According to PBEsol, wurtzite-type AlN with gallium substituted on 4.17% and gadolinium on 4.17% of the cation sites (fully relaxed, single Al44Ga2Gd2N48 SQS) (remark: not checked against measurements) has an a-axis lattice constant of 3.146 angstrom and a c of 5.027 angstrom.